First-principles data

[r2SCAN meta-GGA] Sc₃AuN (space group Imma): average interband ε₂ between 800 and 2500 nm = 15
[HSE06 hybrid DFT] C₇H₆CuN₄ (space group Cmcm): computed lowest direct bandgap = 3.78 eV
[r2SCAN meta-GGA] ScZr5Ru6 (space group Cmmm): ω_p = 4.74 eV, r.m.s. Fermi speed = 7.73 ×10⁵ m/s, product of resistivity and mean free path = 17.5 ×10⁻¹⁶ Ω m², min. plasma freq. = 4.71 eV, maximum plasma frequency = 4.78 eV, product of resistivity and electron mean free path along the most favourable axis = 17.3 ×10⁻¹⁶ Ω m²
[r²SCAN+U] MgCr₃(SO₄)₃(SeO₄)₃ (space group P1): NN S–O separation = 1.45 angstrom, NN Se–O separation = 1.61 angstrom, NN Cr–O separation = 1.91 angstrom, NN Mg–O separation = 2.02 angstrom
[r2SCAN meta-GGA] ZrTi₂Ga₄ (space group I4/mmm): real part of the dielectric function at 633 nm = 3.8, optical dielectric constant (imaginary part, 633 nm) = 19
[r2SCAN meta-GGA] Ca3Zn4Al7 (space group C2/m): unscreened plasma energy of the conduction electrons = 4.51 eV, minimum Drude plasma frequency over polarization directions = 3.86 eV, lowest plasmon frequency = 13.51 eV, plasmonic quality factor −ε_1/ε_2 at 633 nm = 0.20, absorptance averaged over the solar spectrum in the opaque limit = 33 %, daylight transmission at 10 nm thickness = 17 %
[r2SCAN meta-GGA] TiNiAl (space group Amm2): electronic density of states at the Fermi level N(E_F) = 0.65 per eV per atom
[r²SCAN+rVV10 shifted to the HSE06 gap] C₁₄H₁₀ClNO₂ (space group Cc): RI at 589 nm (close to the ab-plane normal) = 1.66, refractive index for 589 nm light polarised parallel to the b-axis = 1.86, refractive index for 589 nm light polarised at an angle of 5° to the a-axis = 1.94
[r²SCAN+rVV10] NaInGa₂Cl₈ (space group P3̄): principal EFG component V_zz at the Na site = -0.24 ×10²¹ V/m², sodium electric field gradient (EFG) asymmetry parameter = 0.00, Na quadrupolar coupling magnitude = 0.601 MHz, highest nuclear quadrupole resonance frequency of sodium = 0.301 MHz, principal EFG component V_zz at the In site = -0.055 ×10²¹ V/m², indium electric field gradient (EFG) asymmetry parameter = 0.00
[r2SCAN meta-GGA] Sc3Pd2Cu (space group P-3m1): reflectivity for light of wavelength 450 nm = 24 %, reflectivity for light of wavelength 550 nm = 39 %, reflectivity for light of wavelength 633 nm = 57 %, reflectivity for light of wavelength 650 nm = 60 %
[r²SCAN+rVV10] Sr₂InSbP (space group P2₁/m): Sb quadrupolar coupling magnitude = 230 MHz, highest nuclear quadrupole resonance frequency of antimony = 69.1 MHz, principal EFG component V_zz at the P site = 6.34 ×10²¹ V/m², phosphorus electric field gradient (EFG) asymmetry parameter = 0.36
[r2SCAN meta-GGA] Na₂ZnPd₂O₆ (space group C2/m): Zn quadrupolar coupling magnitude = 12.2 MHz, highest nuclear quadrupole resonance frequency of zinc = 3.34 MHz